Simulation summary

PBEsol+D3 predicts that an atomically thin sheet of BiSbSeTe2 in R-3m (3 monolayers) (remark: doubtful) has an electron affinity of 4.62 eV.
optB88-vdW predicts that a Hf2CN4(11-20) slab in P-3m1 (7.0-Å-thick slab) has an electron affinity of 3.20 eV.
N12-SX predicts that a Rb2TeSe2(110) slab in Cmc2_1 (12.7-Å-thick slab) has an electron affinity of 2.28 eV.
optPBE-vdW predicts that the (010) surface of InGa2Al2Sb5 in Cm (4.4 Å film) has an electron affinity of 3.93 eV.
AM05 predicts that an atomically thin sheet of Li2PdI6 has an electron affinity of 5.35 eV.
r2SCAN+D3(BJ)-ATM predicts that a Ga4NP2Sb(11-20) slab in P3m1 (7.6-Å-thick slab) has an electron affinity of 4.02 eV.
DFT-PBEsol gives the (110) surface of CsZnI3 in C2/m (8.2 Å film) an electron affinity of 2.43 eV.
TASK predicts that an AgBO2(001) slab in C2/c (11.4-Å-thick slab) has an electron affinity of 3.27 eV.
r2SCAN+D4 predicts that a LaAgOSe(100) slab in P4/nmm (8.2-Å-thick slab) has an electron affinity of 2.43 eV.
HSE06+D3 predicts that an atomically thin sheet of Bi2Sb4SeTe8 in Cm (2 monolayers) (remark: doubtful) has an electron affinity of 4.20 eV.
DFT (r2SCAN) predicts that a zinc blende AlAs(110) slab in F-43m (12.1-Å-thick slab) has an electron affinity of 4.24 eV. Experimentally, AlAs (F-43m) has an electron affinity of 3.5 eV (300 K).
hybrid DFT (HSE06) predicts that the (001) surface of La2CrO6 in C2/c (16.0 Å film) has an electron affinity of 2.67 eV.